Q: What does scalar-relativistic ωB97M-V give for a single gas-phase pair of neutral Ru and I atoms (ΔE = E<sub>pair</sub> − ΣE_atom, lowest electronic state identified) (remark: not checked against measurements)?
A: The interaction energy (0.35 Å apart) is 8838.7 eV, the interaction energy (0.4 Å apart) is 6098.6 eV, the interaction energy (0.45 Å apart) is 4406.1 eV, the interaction energy (0.5 Å apart) is 3279.9 eV, the interaction energy (0.6 Å apart) is 1873.5 eV and the interaction energy (0.7 Å apart) is 1081.2 eV.

Q: What does scalar-relativistic r2SCAN give for a single gas-phase pair of neutral B and N atoms (ΔE = E<sub>pair</sub> − ΣE_atom, lowest electronic state identified) (remark: not checked against measurements)?
A: The interaction energy (0.05 Å apart) is 7369.9 eV, the interaction energy (0.07 Å apart) is 4736.6 eV, the interaction energy (0.1 Å apart) is 2868.5 eV, the interaction energy (0.125 Å apart) is 2043.0 eV, the interaction energy (0.15 Å apart) is 1514.8 eV and the interaction energy (0.2 Å apart) is 895.2 eV.

Task: estimate the scalar-relativistic MP2 result for a single gas-phase pair of neutral La and W atoms (ΔE = E<sub>pair</sub> − ΣE_atom, lowest electronic state identified) (remark: not checked against measurements; lacks spin-orbit coupling, which matters here).
Answer: interaction energy (1.1 Å apart) 192.4 eV, interaction energy (1.2 Å apart) 121.6 eV, interaction energy (1.3 Å apart) 76.22 eV, interaction energy (1.4 Å apart) 46.74 eV, interaction energy (1.5 Å apart) 27.40 eV and interaction energy (2 Å apart) -2.357 eV

Task: estimate the scalar-relativistic LDA result for a single gas-phase pair of neutral S and Sn atoms (ΔE = E<sub>pair</sub> − ΣE_atom, lowest electronic state identified) (remark: not checked against measurements).
Answer: interaction energy (0.25 Å apart) 8440.4 eV, interaction energy (0.3 Å apart) 5629.9 eV, interaction energy (0.35 Å apart) 3872.1 eV, interaction energy (0.4 Å apart) 2714.6 eV, interaction energy (0.45 Å apart) 1960.3 eV and interaction energy (0.5 Å apart) 1455.2 eV